DFT results

| formula | symmetry | case | theory | remark | result |
|---|---|---|---|---|---|
| gallium aluminum antimonide (Ga$_2$AlSb$_3$) | No. 156 | - | PET-OMAD-S+D3(BJ) (machine-learned potential) | - | G$_{VRH}$ 26.81 GPa; polycrystalline Young's modulus (Hill) 69.02 GPa; C$_{11}$ 96.17 GPa; C$_{12}$ 36.31 GPa; C$_{13}$ 29.86 GPa; C$_{33}$ 102.0 GPa |
| ordered InP$_{0.25}$As$_{0.5}$Sb$_{0.25}$ | No. 25 | - | GGA-PBE | doubtful | G$_{VRH}$ 24.61 GPa; polycrystalline Young's modulus (Hill) 62.87 GPa; Poisson's ratio ν$_H$ in the Hill approximation 0.278; empirical-model Hv 3.715 GPa; polycrystalline longitudinal sound velocity 3.917 km/s; aggregate shear-wave velocity V$_S$ 2.174 km/s |
| Cd$_3$SSe$_2$ | No. 71 | - | GGA-PBEsol | - | G$_{VRH}$ 33.46 GPa; polycrystalline Young's modulus (Hill) 87.35 GPa; Poisson's ratio ν$_H$ in the Hill approximation 0.305; polycrystalline longitudinal sound velocity 4.184 km/s; aggregate shear-wave velocity V$_S$ 2.215 km/s; Debye temperature from elastic constants 265.5 K |
| rocksalt AlP | - | - | PET-OMAD-S (machine-learned potential) | - | G$_{VRH}$ 47.07 GPa; polycrystalline Young's modulus (Hill) 124.3 GPa; ΔE relative to the WZ phase 198.0 meV/atom; Poisson's ratio ν$_H$ in the Hill approximation 0.320; polycrystalline longitudinal sound velocity 7.662 km/s; aggregate shear-wave velocity V$_S$ 3.941 km/s |
| cubic RbCdCl$_3$ | No. 221 | in the unit cell of CsCdCl$_3$ | PW91 | - | G$_{VRH}$ 12.47 GPa; polycrystalline Young's modulus (Hill) 32.49 GPa; C$_{11}$ 49.43 GPa; C$_{12}$ 16.43 GPa; C$_{44}$ 10.33 GPa |
| AgCuAl3 | Cm | - | EAM (force field) | doubtful: it relaxed to a cell whose proportions differ from the given one's by over 8% | G$_{VRH}$ 36.21 GPa; polycrystalline Young's modulus (Hill) 98.12 GPa; Poisson's ratio ν$_H$ in the Hill approximation 0.355; polycrystalline longitudinal sound velocity 5.515 km/s; aggregate shear-wave velocity V$_S$ 2.616 km/s; Debye temperature from elastic constants 348.9 K |
| Sn$_2$GeSeTe$_2$ | No. 164 | - | GGA-PBE | doubtful | G$_{VRH}$ 32.29 GPa; polycrystalline Young's modulus (Hill) 78.22 GPa; C$_{11}$ 86.23 GPa; C$_{12}$ 18.77 GPa; C$_{13}$ 30.85 GPa; C$_{33}$ 72.72 GPa |
| Ni2GeSi | Pmc21 | - | SevenNet-0 (machine-learned potential) | - | G$_{VRH}$ 35.45 GPa; polycrystalline Young's modulus (Hill) 98.49 GPa |
| copper scandium oxide (CuScO$_2$) | No. 194 | in the unit cell of CuGaO$_2$ | GGA-PBE | - | G$_{VRH}$ 36.57 GPa; polycrystalline Young's modulus (Hill) 103.9 GPa; C$_{11}$ 294.2 GPa; C$_{12}$ 133.2 GPa; C$_{13}$ 163.0 GPa |
| TiSF2 | P4/mmm | - | PET-OMAD-S (machine-learned potential) | - | G$_{VRH}$ 51.61 GPa; polycrystalline Young's modulus (Hill) 131.6 GPa; C$_{11}$ 232.5 GPa; C$_{12}$ 14.68 GPa; C$_{13}$ 24.21 GPa; C$_{33}$ 294.9 GPa |
| Ga$_4$Al$_2$P$_3$Sb$_3$ | No. 6 | - | GGA-PBEsol | doubtful | G$_{VRH}$ 33.85 GPa; polycrystalline Young's modulus (Hill) 86.38 GPa; Poisson's ratio ν$_H$ in the Hill approximation 0.276; empirical-model Hv 5.111 GPa; polycrystalline longitudinal sound velocity 4.926 km/s; aggregate shear-wave velocity V$_S$ 2.740 km/s |
| titanium tin sulfide (TiSnS$_4$) | No. 164 | - | vdW-DF | - | G$_{VRH}$ 18.54 GPa; polycrystalline Young's modulus (Hill) 45.77 GPa; C$_{11}$ 117.4 GPa; C$_{12}$ 26.95 GPa; C$_{13}$ 8.33 GPa |
| Fe-Pt-Pd-Ni compound Fe$_2$PtPd$_2$Ni$_3$ | No. 25 | - | EAM (force field) | - | G$_{VRH}$ 52.60 GPa; polycrystalline Young's modulus (Hill) 142.6 GPa; Poisson's ratio ν$_H$ in the Hill approximation 0.356; polycrystalline longitudinal sound velocity 4.507 km/s; aggregate shear-wave velocity V$_S$ 2.133 km/s; Debye temperature from elastic constants 308.0 K |
| SiSn | F-43m | - | GFN1-xTB (tight binding) | - | G$_{VRH}$ 23.60 GPa; polycrystalline Young's modulus (Hill) 63.05 GPa; C$_{11}$ 85.35 GPa; C$_{12}$ 53.26 GPa; C$_{44}$ 30.56 GPa; Poisson's ratio ν$_H$ in the Hill approximation 0.336 |
| Y2Sc3AlN6 | C2/m | - | GGA-PBE | - | G$_{VRH}$ 120.6 GPa; polycrystalline Young's modulus (Hill) 296.6 GPa |
| InGaNSb | No. 25 | - | SevenNet-0 (machine-learned potential) | doubtful: it relaxed to a cell whose proportions differ from the given one's by over 8% | G$_{VRH}$ 6.93 GPa; polycrystalline Young's modulus (Hill) 19.47 GPa |